Calculated properties

Within PET-OMat-S (machine-learned potential), Pt4Co2PdNi (Amm2) is found to have a heat of formation of -0.03 eV/atom.